{"compound": "Mg5ZnGa6", "space_group": "#71", "system": "(001) facet, film thickness 19.0 Å", "method": "N12", "density of states within about 0.2 eV of the Fermi level [states/eV per atom]": 0.386}
{"compound": "Mg5LaAg4", "space_group": "#123", "system": "(101) facet, film thickness 9.7 Å", "method": "r2SCAN+D3(BJ)+SOC", "density of states within about 0.2 eV of the Fermi level [states/eV per atom]": 0.516}
{"compound": "TiTa", "space_group": "#65", "system": "(100) facet, film thickness 4.6 Å", "method": "DFT (PBEsol)", "remark": "doubtful", "density of states within about 0.2 eV of the Fermi level [states/eV per atom]": 1.649}
{"compound": "Pd6Cu5Ge", "space_group": "#65", "system": "(010) facet, film thickness 18.9 Å", "method": "r2SCAN+D3(BJ)-ATM", "remark": "doubtful", "density of states within about 0.2 eV of the Fermi level [states/eV per atom]": 0.319}
{"compound": "WPt3", "space_group": "#59", "system": "(001) facet, film thickness 9.7 Å", "method": "DFT (PBEsol)", "density of states within about 0.2 eV of the Fermi level [states/eV per atom]": 0.704}
{"compound": "Hf2CuZn6", "space_group": "P-3m1", "system": "(0001) surface, 11.1 Å film", "method": "HSE12s", "density of states within about 0.2 eV of the Fermi level [states/eV per atom]": 0.695}
{"compound": "Fe3Ir", "space_group": "Pmmn", "system": "(100) surface, 6.0 Å film", "method": "r2SCAN meta-GGA", "remark": "doubtful", "density of states within about 0.2 eV of the Fermi level [states/eV per atom]": 0.873}
{"compound": "Mg4Ag5Bi", "space_group": "P4/mmm", "system": "(110) surface, 9.5 Å film", "method": "DFT-LDA", "density of states within about 0.2 eV of the Fermi level [states/eV per atom]": 0.323}
{"compound": "YAuCuIn", "space_group": "#216", "system": "(110) facet, film thickness 4.8 Å", "method": "r2SCAN meta-GGA", "density of states within about 0.2 eV of the Fermi level [states/eV per atom]": 0.466}
{"compound": "MgTiAu4", "space_group": "#65", "method": "r2SCAN meta-GGA", "density of states within about 0.2 eV of the Fermi level [states/eV per atom]": 0.349}
{"compound": "LaYPd2In4", "space_group": "#38", "method": "HSE06 hybrid DFT", "density of states within about 0.2 eV of the Fermi level [states/eV per atom]": 0.500}
{"compound": "Hf5N4", "space_group": "#87", "system": "(100) facet, film thickness 14.2 Å", "method": "BEEF-vdW", "density of states within about 0.2 eV of the Fermi level [states/eV per atom]": 0.469}
{"compound": "Ir2NiCu2Al5", "space_group": "#38", "system": "(010) facet, film thickness 8.3 Å", "method": "HSE06 hybrid DFT", "density of states within about 0.2 eV of the Fermi level [states/eV per atom]": 0.293}
{"compound": "Sc5IrPt4", "space_group": "#123", "system": "(101) facet, film thickness 12.8 Å", "method": "r2SCAN+SOC", "remark": "doubtful", "density of states within about 0.2 eV of the Fermi level [states/eV per atom]": 0.493}
{"compound": "TaMo10", "space_group": "#12", "system": "(110) facet, film thickness 4.1 Å", "method": "r2SCAN meta-GGA", "density of states within about 0.2 eV of the Fermi level [states/eV per atom]": 0.880}
{"compound": "Hf2ZrNbN4", "space_group": "#166", "system": "(11-20) facet, film thickness 4.7 Å", "method": "r2SCAN meta-GGA", "density of states within about 0.2 eV of the Fermi level [states/eV per atom]": 0.623}